1. zinc-blende indium phosphide (space group F-43m, #216), Si incorporated on the P sublattice, net charge -1 e: DFT-PBEsol direction-independent on-site spring constant k of silicon 11.1 eV/Å²